* V_O with added H near the a-ZrO$_2$/a-SiO$_2$ interface, at a depth of 1.2 Å in amorphous ZrO$_2$ from interface 1: HISS (remark: one site in one model; a metastable level in HSE06; the passivant doesn't stay bonded at the defect; includes a wider rearrangement of the stack; an unsure charge correction; its depth differs with its charge; the same calculation in HSE06 missed its lab check) (+3/+2) charge transition level above the VBM of amorphous ZrO$_2$ 5.64 eV
* diamond-cubic Ge [Fd-3m], In on Ge's site next to P on Ge's site, at the measured lattice, charge 0, C3v symmetry, local vibrational mode: the 2nd highest of 2: RPBE harmonic frequency calculated in the 64-atom host supercell with one k-point 339 cm^-1
* rutile GeO2 [P42/mnm], Au on Ge's site, charge -1, spin 1, about D2h symmetry, nucleus: Ge with 6 O at 1.84 to 1.91 Å, 3.44 Å from the atom with the most spin, mean of 4 alike: r2SCAN on HSE06 geometries C$_Q$(⁷³Ge) 10.4 MHz, N↑ − N↓ in the atom's Voronoi cell 0.002 electrons
* amorphous GaZnO_x (Ga/Zn = 2/1), Zn atom (bonded to 4 O; 3.50 Å from the defect) at an O vacancy holding one H (charge -1; as H on metal; the missing O was bonded to 2 Ga and 2 Zn; nearest metals Ga at 1.6 Å, Ga at 2.1 Å, Zn at 2.4 Å, Zn at 3.3 Å and Zn at 3.4 Å): HSE06 on r2SCAN geometries (remark: such values missed their lab check; a learned potential made the glass; metals trap two of the electrons; includes a lasting rearrangement of the glass; the sign means little, as η is near 1) ⁶⁷Zn NMR quadrupolar coupling parameter C_Q -14.5 MHz
* H$_3$PO$_4$-assisted Si(NH$_2$)$_2$F-NHSiH$_3$ + H2O reaction (aqueous Si–N cleavage, silicon nitride cluster model), extra explicit waters: 3, etchant: 1 M, mechanism: associative: LC-ωPBE-D3(BJ)/SMD//B3LYP-D4 (remark: this method missed its lab check; the change with temperature is unreliable; probably overstates the barrier, as another protonated group would leave first; another of the molecules may react from a side branch more easily; ωB97M-V's Si-N barriers are far below those from measured etch rates) decadic logarithm of the Eyring–Polanyi rate per bond in s⁻¹ at 80 °C with etchant at 1 mol dm⁻³ 3.0, decadic logarithm of the Eyring–Polanyi rate per bond in s⁻¹ at 160 °C with etchant at 1 mol dm⁻³ 4.8
* CH$_3$CH$_2$CH$_2$* → CH$_3$CHCH$_2$* + H* on Al/Ru-terminated RuAl(110): harmonic transition-state theory on optB88-vdW//rev-vdW-DF2 (remark: the same calculation in rev-vdW-DF2 missed its lab check on barriers) log10(k$_f$/s⁻¹) at 200 °C 12.7, log10(k$_f$/s⁻¹) at 300 °C 12.8, log10(k$_f$/s⁻¹) at 400 °C 12.9, log10 of the site-normalized backward rate constant in s⁻¹ at unit coverages, 300 °C 7.6
* aqueous-phase water attack that cleaves the Si-O bond of a low-k carbon-doped oxide model (the Si(CH$_3$)F$_2$-OSiH$_3$ cluster), extra explicit H2O: 3, medium: pure water, mechanism: associative: LC-ωPBE-D3(BJ)/SMD//B3LYP-D4 (remark: this method missed its lab check) maximum Gibbs energy rise from the reactants or any minimum to a later transition state at 25 °C 70.4 kJ mol⁻¹, log10 of the pseudo-first-order Eyring rate constant per bond in s⁻¹ at 25 °C in pure water 0.5
* hydroxylated rutile SnO$_2$(110) with 4.7 terminal and 4.7 bridging OH groups per nm², reaction O-InMe(dmp)* + H2O → O-In(OH)(dmp)* + CH4 (co-reactant's ligand exchange; following O-H* + InMe2(dmp) → O-InMe(dmp)* + CH4; the grafted In is bonded to two OH of the surface; dmp = 3-dimethylaminopropyl), 1.29 nm² surface cell: r2SCAN+rVV10 (remark: sensitive to the slab's thickness) transition-state interatomic distance of the H–C bond made in the reaction 1.39 Å, transition-state interatomic distance of the In–O bond made in the reaction 2.26 Å, transition-state interatomic distance of the O–H bond broken in the reaction 1.24 Å, transition-state interatomic distance of the In–C bond broken in the reaction 2.51 Å, lower bound on ν$_{imag}$ at the transition state 1230 cm^-1
* dissociation of adsorbed CH$_3$CH(CH$_3$)OH into adsorbed CH$_3$CH(CH$_3$)O and H on Ru(0001) with 1.3 preadsorbed ethylbenzene molecules per nm², 1.59 nm² cell, PhEt: ethylbenzene: RPBE//rev-vdW-DF2 (remark: the reactant is unbound in this method, so this means little) activation energy from the adsorbed reactant 0.72 eV
* amorphous In-Ga-Zn oxide (In:Ga:Zn = 1:4:1), O atom (bonded to 2 In and 2 Ga; 2.81 Å from the defect) at an O vacancy holding one H (charge -1; as H on metal; the missing O was bonded to 1 In, 2 Ga and 1 Zn; nearest metals Zn at 2.1 Å, In at 2.2 Å, Ga at 2.2 Å, Ga at 2.8 Å and Zn at 3.1 Å): LAK on r2SCAN geometries (remark: such values missed their lab check; a learned potential made the glass; it may ionize in a larger cell; metals trap two of the electrons, and in HSE06 such forms are almost never as stable as charge +1) NQCC C_Q for ¹⁷O -2.20 MHz
* interstitial hydrogen in amorphous indium tungsten oxide (In:W = 14:1), site average: DD-PBE0 (remark: a learned potential made the glass; not checked against measurements; some of its traps are shallow in r2SCAN, and may ionise in a larger cell) relative energy of OH beside two trapped electrons with respect to the hydride (q = -1) -0.64 eV
* monoclinic HfO2 [P21/c], W on Hf's site next to interstitial H, net spin 1 μB at charge -2 and 0 μB at charge -3: DFT-HSE06 (remark: the host also self-traps holes; such values missed their lab check) full width at half maximum of the emission band at 0 K for hole capture at charge -3 0.48 eV
* diffusion of the pair of substitutional Cl and a vacancy on Al sites in bulk CsCl-type IrAl: DFT-r2SCAN (remark: not checked against measurements) migration energy barrier 2.47 eV
* gallium interstitial in amorphous LaAlO$_3$, net charge +2, Fermi energy at midgap, cell average over ground-state sites: DD-PBE0 on r2SCAN geometries (remark: not checked against measurements; a learned potential made the glass; the glass settled further in some cells) dissolution energy with respect to a free Ga atom -2.09 eV
* TaN/Al$_{0.67}$Sc$_{0.33}$N/TaN stack in short circuit ((0001)-oriented wurtzite film, Ta-terminated (111) electrodes), 8 cation planes thick, ordered alloy with zigzag chains of the rarer cation, rock-salt TaN strained to fit the film, abrupt single-domain model, polarized from bottom to top, with one N moved from the film's outermost layer into the electrode at the bottom interface, one per 55 Å², neutral cell: PBEsol with a finer k-mesh on r2SCAN+rVV10 geometries (remark: not checked against measurements; the electrode is strained by up to 5.4%; an electrode reconstructed) N transfer energy from the film into the electrode 1.03 eV
* clean (001)-oriented slab of monoclinic WO$_3$, etch step HBr(g) → Br (on 1 W) + H (on 1 O) (HBr splitting its H-Br bond, starting over W and O), 1.08 nm² surface cell: r2SCAN+rVV10 (remark: not checked against measurements) adsorption energy before reaction (negative if bound) -0.63 eV, reaction energy with the separated reactants as the zero of energy -0.74 eV
* amorphous GaZnO_x (Ga/Zn = 5/1), O atom (bonded to 3 Ga at 1.86 to 1.93 Å) (the higher in coupling of 2 such), pristine, quenched model 7: HSE06 on r2SCAN geometries (remark: such values missed their lab check; a learned potential made the glass) NQCC C_Q for ¹⁷O 5.09 MHz
* C [Fd-3m], vacancy of C next to interstitial H, net spin 2 μB at charge -1 and 1 μB at charge -2: DFT-r2SCAN (remark: the carrier changes its orbital on the way; from an extrapolated curve; such barriers missed their lab check, and real ones can be far lower) classical activation energy for electron capture at charge -1, from the CC diagram 0.33 eV
* Al (aluminum) [Fm-3m, no. 225], randomly distributed substitutional Ni on Al sites, c = 12.0/100 per lattice site: DFT-PBEsol typical nearest-neighbour Ni–Ni separation 3.04 Å, typical d$_{NN}$(Ni→Al) 2.59 Å, typical nearest-neighbour Al–Al separation 2.70 Å
* 4H-silicon carbide [P6$_3$mc, no. 186], interstitial F paired with a Cl atom occupying a C lattice site (F$_\text{i}$–Cl$_\text{C}$), 4H polytype, charge +1, spin 1/2, on the hexagonal site of C, about C1 symmetry, nucleus: Si with 4 C at 1.87 to 1.90 Å, 3.15 Å from the atom with the most spin: DD-PBE0 on HSE06 geometries (remark: the isotropic part lacks core polarization) ²⁹Si isotropic hyperfine coupling constant -25.1 MHz, A$_{dip}$(²⁹Si) (A∥ = A$_{iso}$ + 2A_dip) -1.21 MHz
* Co replacing Si at the (112)[1-10] STGB in C11b WSi$_2$, optimal segregation site, A = 0.82 nm² per solute atom: DFT-r2SCAN distance between the cobalt solute and its closest silicon neighbor 2.19 Å, distance between the cobalt solute and its closest tungsten neighbor 2.54 Å, q$_{Bader}$ of the Co solute -0.58 e, Hirshfeld magnetic moment on the Co solute atom 1.24 μ_B, V$_{Vor}$(Co solute) 13.8 Å³
* pristine Ta(110), ordered monolayer of the carboxylic acid C19H38O2 (R-COOH → RCOO* + ½ H2, R = octadecyl), areal density 3.72 nm⁻², 2-molecule supercell: optB88-vdW on rev-vdW-DF2 geometries (remark: this kind of calculation missed its lab check; such changes were mostly too negative; noisy by about 0.05 eV; a carboxylate has bent over, and binds through its carbon too) work function difference (coated minus uncoated) -1.26 eV
* MoN (molybdenum mononitride) [Pnma, no. 62], In atom occupying a N lattice site (In$_\text{N}$), rich limits from the elemental reference phases or the onset of spontaneous vacancy formation, neglecting secondary compound phases: optB86b-vdW on r2SCAN geometries (remark: not checked against measurements; the perfect host can distort, which makes this less sure) solution energy of In under Mo-rich conditions, relative to bulk In 7.95 eV, solution energy of In under N-rich conditions, relative to bulk In 9.03 eV
* V-doped 2H-MoS$_2$ (P63/mmc) with 2% of Mo sites substituted (3.7×10²⁰ cm⁻³), bulk layered host at its undoped r2SCAN+rVV10 lattice constants, regularly spaced neutral dopants, without spin-orbit effects: TASK on r2SCAN+rVV10 geometries (remark: not checked against measurements) energy of the conduction valley at K relative to the valley between Γ and K (undoped host) -0.072 eV, change on doping in the energy of the conduction valley at K relative to the valley between Γ and K -0.008 eV